Computed values

According to ωB97M-V//ωB97X-D3(BJ), gaseous Ir(Me-amd)2⁻ (anion of: bis(N,N'-dimethylacetamidinato)iridium) (remark: more diffuse functions might bind the anion more) has a lowest-energy spin multiplicity of 1.
At the ωB97M-V//ωB97X-D3(BJ) level, gaseous As(vinyl) (name: vinylarsenic) shows a lowest-energy spin multiplicity of 3.